DFT results

K2HF (R-3m), (10-10)-oriented surface, 6.7 Å thin film | LDA | computed electronic band gap 1.57 eV
AuCu14Al (Amm2), Au(Cu)× defect (site 2 of 7), 48-site supercell, all Δμ = 0 relative to the elemental phases | HSE06 (remark: doubtful: it includes the strain energy of another functional's geometry) | formation enthalpy 0.05 eV
NiAlP (F-43m), (1 1 0)-oriented surface, 3.8 Å thin film | PBEsol | work function φ 4.51 eV
Rb2Sb2Al2O7 (P-3m1), F(O) defect (5-fold site), site fraction 1/14 | r²SCAN (remark: doubtful: two programs disagree under PBEsol) | maximum local spin moment 0.310 Bohr magnetons
Sr2Co2O5 (Cm), Mn(Co) defect (site 1 of 2), site fraction 1/8 | PBEsol | ΔE_sub -2.25 eV
tin monosulfide (SnS) (P21/m), P(S) defect, site fraction 1/16 | LDA (remark: doubtful: it includes the strain energy of another functional's geometry) | ΔE_sub 1.87 eV
cobalt phosphoselenide (CoPSe) (P213), (0 0 1)-oriented surface, 13.8 Å thin film | r2SCAN+rVV10 | surface formation energy 1.41 J m-2
HfZrSbAs (P-3m1) | PBEsol (remark: without LO-TO splitting) | maximum zone-center phonon frequency (no LO-TO splitting) 270 1/cm
D022 vanadium trialuminide | MS1 | electronic DOS in a window of about ±0.4 eV centered on the Fermi energy 0.254 states/eV per atom
AsP, Ge substituting for As in a sheet, 1 in 24 | r²SCAN | work function φ 5.33 eV
Sc4PS2 (Cmcm) | r²SCAN | E_f -1.70 eV/atom
Mg2Cd8S6Te3Se (Pm) | r²SCAN | V/N 28.1 Å^3/atom